First-principles data

According to DD-r²SCAN, a V_Sc center in cubic scandium oxide (6-coordinate Sc site, mean Sc–O bond length 2.12 Å, spin-only moments 1 μB (charge 0) and 0 μB (charge -1)) (remark: one charge is never the lowest (negative U); such values missed their lab check) has a relaxation energy (charge 0, from the geometry of charge -1) of 1.57 eV, a Huang Rhys factor (charge 0, from the geometry of charge -1) of 28, an effective phonon energy (charge 0, along the 0/-1 configuration coordinate) of 51 meV, a relaxation energy (charge -1, from the geometry of charge 0) of 1.64 eV, a Huang Rhys factor (charge -1, from the geometry of charge 0) of 31 and an effective phonon energy (charge -1, along the 0/-1 configuration coordinate) of 49 meV.
According to DFT-r2SCAN, the N_O–N_O center in monoclinic hafnium oxide [P21/c] (3-fold Hf-coordinated O site (mean distance 2.08 Å) and 3-fold Hf-coordinated O site (mean distance 2.08 Å), total magnetic moment 1 μB for q = +1 and 0 μB for q = 0) (remark: it has rearranged away from the named sites; one charge is never the lowest (negative U); such values missed their lab check) has a relaxation energy (charge +1, from the geometry of charge 0) of 1.44 eV, a Huang Rhys factor (charge +1, from the geometry of charge 0) of 59, an effective phonon energy (charge +1, along the +1/0 configuration coordinate) of 21 meV, a relaxation energy (charge 0, from the geometry of charge +1) of 1.14 eV, a Huang Rhys factor (charge 0, from the geometry of charge +1) of 41 and an effective phonon energy (charge 0, along the +1/0 configuration coordinate) of 23 meV.
At the DFT-HSE06 level, Al on Si's site next to interstitial O in diamond cubic Si [Fd-3m] (net spin 1 μB at charge 0 and 0 μB at charge -1) (remark: one charge is never the lowest (negative U); from an extrapolated curve; such values missed their lab check) shows a relaxation energy (charge 0, from the geometry of charge -1) of 0.18 eV and a Huang Rhys factor (charge 0, from the geometry of charge -1) of 8.3.
At the HISS level, the B_Si–Ge_Si center in quartz (silica) [P3221] (net spin moment: 2 μB for charge +1, 1 μB for charge 0, metastable defect configuration for charge 0) (remark: from an extrapolated curve; such values missed their lab check) shows a relaxation energy (charge +1, from the geometry of charge 0) of 1.45 eV.
According to DFT-r2SCAN, a Sb_La center in hexagonal lanthanum oxide (total magnetic moment 0 μB for q = 0 and 1 μB for q = -1) (remark: one charge is never the lowest (negative U); such values missed their lab check) has a relaxation energy (charge 0, from the geometry of charge -1) of 1.93 eV, a Huang Rhys factor (charge 0, from the geometry of charge -1) of 69, an effective phonon energy (charge 0, along the 0/-1 configuration coordinate) of 25 meV and an effective phonon energy (charge -1, along the 0/-1 configuration coordinate) of 18 meV.
At the DFT-r2SCAN level, a Be_Al center in corundum (alumina) (total magnetic moment 3 μB for q = +2 and 2 μB for q = +1) (remark: the spin is unsure; one charge would lose its carrier to a band; from an extrapolated curve; such values missed their lab check) shows a relaxation energy (charge +2, from the geometry of charge +1) of 0.60 eV and a Huang Rhys factor (charge +2, from the geometry of charge +1) of 8.2.
At the DFT-HSE06 level, a Sb_Hf center in zircon-type hafnium silicate (total magnetic moment 1 μB for q = -2 and 0 μB for q = -3) (remark: one charge is never the lowest (negative U); a lower electronic state was found; such values missed their lab check) shows a relaxation energy (charge -2, from the geometry of charge -3) of 2.62 eV and a relaxation energy (charge -3, from the geometry of charge -2) of 1.60 eV.
At the DD-RSH-CAM level, a Pt_Ge center in zinc-blende Ge0.5Si0.5 (remark: unreliable, as a larger cell changes the relaxation energy greatly) shows a relaxation energy (hole capture at charge -1) of 0.17 eV.
According to DFT-HSE06, P on Ga's site in zinc-blende GaP [F-43m] (net spin 1 μB at charge +1 and 0 μB at charge 0) (remark: from an extrapolated curve; such values missed their lab check) has a relaxation energy (charge +1, from the geometry of charge 0) of 1.42 eV.
At the DFT-HSE06 level, Os on Al's site in wurtzite AlN [P63mc] (net spin 1 μB at charge 0 and 2 μB at charge -1) (remark: such values missed their lab check) shows a relaxation energy (charge 0, from the geometry of charge -1) of 0.71 eV, a Huang Rhys factor (charge 0, from the geometry of charge -1) of 12, an effective phonon energy (charge 0, along the 0/-1 configuration coordinate) of 51 meV, a relaxation energy (charge -1, from the geometry of charge 0) of 0.70 eV, a Huang Rhys factor (charge -1, from the geometry of charge 0) of 12 and an effective phonon energy (charge -1, along the 0/-1 configuration coordinate) of 49 meV.
At the HISS level, the Sn_In–O_i center in IGZO [P2/m] (ordered cation arrangement, at the In site with 6 O nearest neighbours, mean distance 2.19 Å, net magnetization 1 μB in charge state 0 and 0 μB in charge state -1) (remark: one charge is never the lowest (negative U); it has rearranged away from the named sites; the pair isn't bound at some charges; such values missed their lab check) shows a relaxation energy (charge 0, from the geometry of charge -1) of 1.10 eV and a relaxation energy (charge -1, from the geometry of charge 0) of 2.20 eV.
At the DD-r²SCAN level, N on C's site next to a vacancy of Si in 4H-SiC [P63mc] (on the hexagonal site of C and the quasi-cubic site of Si, net spin 2 μB at charge -1 and 1 μB at charge -2) (remark: such values missed their lab check) shows a relaxation energy (charge -1, from the geometry of charge -2) of 0.35 eV, a Huang Rhys factor (charge -1, from the geometry of charge -2) of 4.7, an effective phonon energy (charge -1, along the -1/-2 configuration coordinate) of 64 meV, a relaxation energy (charge -2, from the geometry of charge -1) of 0.35 eV, a Huang Rhys factor (charge -2, from the geometry of charge -1) of 4.5 and an effective phonon energy (charge -2, along the -1/-2 configuration coordinate) of 68 meV.
According to DFT-r2SCAN, a vacancy of Ge in α-quartz GeO2 [P3121] (net spin 0 μB at charge 0 and 1 μB at charge -1, in a metastable form at charge 0) (remark: a lower electronic state was found; it has rearranged away from the named sites; one charge is never the lowest (negative U); such values missed their lab check) has a relaxation energy (charge 0, from the geometry of charge -1) of 2.74 eV.
At the DFT-HSE06 level, the As_N–N_i center in gallium nitride (total magnetic moment 0 μB for q = +3 and 1 μB for q = +2) (remark: it has rearranged away from the named sites; one charge is never the lowest (negative U); such values missed their lab check) shows a relaxation energy (charge +3, from the geometry of charge +2) of 1.62 eV.
According to DFT-r2SCAN, an Ag_Hf center in ordered Hf0.5Zr0.5O2 [Pc] (total magnetic moment 1 μB for q = -2 and 0 μB for q = -3) (remark: such values missed their lab check) has a relaxation energy (charge -2, from the geometry of charge -3) of 0.89 eV, a Huang Rhys factor (charge -2, from the geometry of charge -3) of 18, an effective phonon energy (charge -2, along the -2/-3 configuration coordinate) of 42 meV, a relaxation energy (charge -3, from the geometry of charge -2) of 0.94 eV, a Huang Rhys factor (charge -3, from the geometry of charge -2) of 20 and an effective phonon energy (charge -3, along the -2/-3 configuration coordinate) of 41 meV.
According to DFT-r2SCAN, a V_O center in α-tin monoxide (total magnetic moment 0 μB for q = +2 and 1 μB for q = +1) (remark: one charge is never the lowest (negative U); such values missed their lab check) has a relaxation energy (charge +2, from the geometry of charge +1) of 0.55 eV, a Huang Rhys factor (charge +2, from the geometry of charge +1) of 27, an effective phonon energy (charge +2, along the +2/+1 configuration coordinate) of 16 meV and an effective phonon energy (charge +1, along the +2/+1 configuration coordinate) of 16 meV.